Formula, Symmetry, Theory, Mean atomic volume [Å3/atom]
intermetallic Y4CuAg, "P4/mmm, no. 123", r2SCAN, 26.2
BaRhAuP, P4/nmm, r2SCAN, 22.6